amorphous In-Ga-Zn oxide (In:Ga:Zn = 3:1:1), O atom (neighbours Ga at 1.88 Å (which has 5 O), Ga at 2.06 Å (5 O), Zn at 2.16 Å (5 O), In at 2.16 Å (5 O); 3.84 Å from the defect) at interstitial H (charge -1; as H on metal; nearest metals In at 1.8 Å, In at 2.2 Å, Ga at 2.9 Å, In at 3.0 Å and Zn at 3.7 Å)
functional: HSE06 ΔSCF on r2SCAN geometries
remark: not checked against measurements; a learned potential made the glass; usually not the lowest form at this charge; includes a lasting rearrangement of the glass; without the cell's charged background, about 0.2 eV higher per unit of positive charge
core-level O 1s binding-energy shift (relative to its element's mean in the defect-free film): -0.04 eV

baddeleyite-type HfO₂, vacancy–vacancy defect pair (VO–VO), charge 0, on the O site with 4 Hf at 2.14 to 2.25 Å, atom: O with 4 Hf at 2.11 to 2.29 Å, 2.5 Å from the defect
functional: r2SCAN ΔSCF
remark: such values missed their lab check
core-level O 1s binding-energy shift (relative to the same site in the perfect crystal): 0.06 eV
core-level O 1s binding-energy shift (relative to the mean over O's sites in the perfect crystal): 0.30 eV
initial-state part of the O 1s shift (relative to the same site in the perfect crystal): 0.19 eV
final-state (screening) part of the O 1s shift (relative to the same site in the perfect crystal): -0.13 eV

hydroxylated (0001) surface of hexagonal La₂O₃ with 10.0 OH groups per nm², surface O atom (bonded to H and 3 La, and to Hf of the adsorbate; donating an H bond to N; 0.1 Å below the adsorbate-free surface's top heavy atom) beside the adsorbed product of the step O-H* + Hf(NMe2)4 → O-Hf(NMe2)3* + HNMe2, adsorbed at an areal density of 0.83/nm²
functional: r2SCAN ΔSCF on r2SCAN+rVV10 geometries
remark: its lab check passed, but had no case like this; one of several forms of this termination; the surface is metastable, as it has a lower form; the substrate's O line converged slowly; the product may have lower forms; a little less sure, as it converged slowly
core-level O 1s binding-energy shift (relative to the substrate's own line): 2.14 eV
final-state (screening) part of the O 1s shift (relative to the substrate's own line): 1.12 eV

amorphous HfO₂ layer between (001)-oriented TiN electrodes with an additional 5.2 oxygen atoms per square nanometre, O atom (bonded to 4 Hf at 2.03 to 2.54 Å; 0.2 Å from the defect's centre; 4.2 Å into the amorphous HfO2 from the electrode's outer plane) at an O vacancy (4.2 Å into the amorphous HfO2 from the electrode's outer plane) in a stack
functional: LAK ΔSCF on r2SCAN geometries
remark: atoms' shifts narrowly missed their lab check; one small model of the interface; the stack has a lower, rebuilt form; includes a wider rearrangement of the stack; atoms move off their sites; the defect has rebonded away from its first site; the shift's zero is unsure by a few tenths of an eV
core-level O 1s binding-energy shift (relative to the mean line 3 to 5.5 Å from the metal in the amorphous HfO2 without the defect): 0.37 eV

a-InGaZnO₄ (cooling rate 3 K/ps), O atom (of a hydroxyl; neighbours Zn at 2.11 Å (which has 5 O), In at 2.24 Å (6 O), Zn at 2.48 Å (5 O); H at 0.988 Å; 0.99 Å from the defect) at interstitial H (charge -1; as a hydroxyl; nearest metals In at 2.5 Å, In at 2.5 Å, In at 2.7 Å, Zn at 2.8 Å and Zn at 2.8 Å)
functional: HSE06 ΔSCF on r2SCAN geometries
remark: a learned potential made the glass; it may ionize in a larger cell; metals trap two of the electrons, and in HSE06 such forms are almost never as stable as charge +1; includes a lasting rearrangement of the glass; without the cell's charged background, about 0.2 eV higher per unit of positive charge
core-level O 1s binding-energy shift (relative to its element's mean in the defect-free film): 0.38 eV

SiO₂ on Si₀.₇₅Ge₀.₂₅(001) pseudomorphic to Si, O atom (bonded to 2 Si at 1.62 to 1.67 Å with an angle of 129°; 5.1 Å from the defect's centre; 0.8 Å into the amorphous SiO2 from the interface) at interstitial H (charge -1; 0.7 Å into the amorphous SiO2 from the interface) in a stack
functional: r2SCAN ΔSCF on HSE06 geometries
remark: atoms' shifts narrowly missed their lab check; one small model of the interface; the alloy is an ordered stand-in
core-level O 1s binding-energy shift (relative to the mean line inside the amorphous SiO2 without the defect): -1.56 eV

Al₂O₃ on (0001)-oriented SiC (4H polytype), O atom (bonded to 1 Si at 1.67 Å and 2 Al at 1.93 to 2.08 Å; 0.8 Å into the amorphous Al2O3 from the interface at the Si face (0001) of 4H-SiC) in a stack
functional: PBEsol ΔSCF on HSE06 geometries
remark: atoms' shifts narrowly missed their lab check; one small model of the interface
core-level O 1s binding-energy shift (relative to the mean line inside the amorphous Al2O3): -0.53 eV
initial-state part of the O 1s shift (relative to the mean line inside the amorphous Al2O3): 0.03 eV
final-state (screening) part of the O 1s shift (relative to the mean line inside the amorphous Al2O3): -0.56 eV

Al2O3 on In-terminated InAs(001), O atom (bonded to 4 Al at 1.76 to 2.21 Å; 3.1 Å into the amorphous Al2O3 from the interface) in a stack
functional: r2SCAN ΔSCF on HSE06 geometries
remark: atoms' shifts narrowly missed their lab check; one small model of the interface
core-level O 1s binding-energy shift (relative to the mean line inside the amorphous Al2O3): 0.54 eV

amorphous SiO₂ bearing 4.1 silicon-bound CH₃ groups per square nanometer, O atom (in a molecule with no bond to the surface; bonded to C; accepting an H bond from O) of intact adsorbed hexafluoroacetylacetone (enol), adsorbed at an areal density of 0.69/nm²
functional: PBEsol ΔSCF on r2SCAN+rVV10 geometries
remark: not checked against measurements; one small patch, and a learned potential made the glass; at best metastable, as a reacted form is lower
core-level O 1s binding-energy shift (relative to O bonded to C in gaseous Hhfac): -1.55 eV

In-Ga-Zn oxide (amorphous, 5:1:3 metal atomic ratio), O atom (of a hydroxyl; neighbours In at 2.20 Å (which has 6 O), In at 2.29 Å (5 O); H at 0.982 Å; 0.98 Å from the defect) at interstitial H (charge -1; as a hydroxyl; nearest metals In at 2.5 Å, In at 2.6 Å, In at 2.6 Å, In at 2.7 Å and Zn at 3.4 Å)
functional: HSE06 ΔSCF on r2SCAN geometries
remark: a learned potential made the glass; it may ionize in a larger cell; metals trap two of the electrons, and in HSE06 such forms are almost never as stable as charge +1; includes a lasting rearrangement of the glass; without the cell's charged background, about 0.2 eV higher per unit of positive charge
core-level O 1s binding-energy shift (relative to its element's mean in the defect-free film): 0.87 eV

adsorbate-free Ru (0001) facet, O atom (bonded to N) of intact adsorbed NO, adsorbed at an areal density of 0.99/nm²
functional: RPBE ΔSCF on r2SCAN+rVV10 geometries
remark: not checked against measurements
core-level O 1s binding-energy shift (relative to O bonded to 2 H in gaseous H2O, after adding the adsorbate-free surface's work function): -4.75 eV

In-Ga-Zn oxide (amorphous, 3:1:2 metal atomic ratio), O atom (of a hydroxyl; neighbours Zn at 2.02 Å (which has 4 O), In at 2.13 Å (5 O), In at 2.38 Å (5 O); H at 0.970 Å; 0.97 Å from the defect) at interstitial H (charge +1; as a hydroxyl; nearest metals Zn at 2.5 Å, In at 2.5 Å, Zn at 2.7 Å, In at 2.8 Å and Ga at 3.5 Å)
functional: LAK ΔSCF on r2SCAN geometries
remark: a learned potential made the glass; includes a lasting rearrangement of the glass; without the cell's charged background, about 0.2 eV higher per unit of positive charge
core-level O 1s binding-energy shift (relative to its element's mean in the defect-free film): 2.21 eV

amorphous In-Ga oxide (In:Ga = 1:1), O atom (of a hydroxyl; neighbours Ga at 1.88 Å (which has 4 O), Ga at 1.96 Å (6 O); H at 1.002 Å; 1.0 Å from the defect) at interstitial H (charge -1; as a hydroxyl; nearest metals Ga at 2.4 Å, Ga at 2.4 Å, Ga at 2.6 Å, In at 2.9 Å and In at 3.1 Å)
functional: LAK ΔSCF on r2SCAN geometries
remark: a learned potential made the glass; it may ionize in a larger cell; metals trap two of the electrons, and in HSE06 such forms are almost never as stable as charge +1; includes a lasting rearrangement of the glass; without the cell's charged background, about 0.2 eV higher per unit of positive charge
core-level O 1s binding-energy shift (relative to its element's mean in the defect-free film): 1.10 eV

alpha-Al2O3 (R-3c), Ge on Al's site next to interstitial H, charge -2, atom: O with 3 Al at 1.80 to 1.91 Å and 1 Ge at 2.04 Å, 2.0 Å from the defect
functional: HSE06 ΔSCF on r2SCAN geometries
remark: such values missed their lab check
core-level O 1s binding-energy shift (relative to the perfect crystal): -1.60 eV

4H-SiC(0001), with one H on each top Si atom, O atom (in OH; bonded to H, and to Si of the surface; accepting an H bond from O) of reacted O2 (split into 2 × OH (with H from the slab, on Si)), coverage 1.02 per nm²
functional: HSE06 ΔSCF on r2SCAN+rVV10 geometries
remark: not checked against measurements; other products may be lower
core-level O 1s binding-energy shift (relative to O bonded to 2 H in gaseous H2O): -2.34 eV

Al₂O₃-covered Al₀.₂₅Ga₀.₇₅N(0001), O atom (bonded to 3 Al at 1.76 to 1.86 Å; 2.9 Å from the defect's centre; 1.3 Å into the amorphous Al2O3 from the interface at the N face (000-1) of Al0.25Ga0.75N) at an O vacancy (charge 0; 3.9 Å into the amorphous Al2O3 from the interface at the N face (000-1) of Al0.25Ga0.75N) in a stack
functional: PBEsol ΔSCF on HSE06 geometries
remark: atoms' shifts narrowly missed their lab check; one small model of the interface; the glass has partly ordered
core-level O 1s binding-energy shift (relative to the same atom without the defect): -0.30 eV
initial-state part of the O 1s shift (relative to the same atom without the defect): -0.09 eV
final-state (screening) part of the O 1s shift (relative to the same atom without the defect): -0.21 eV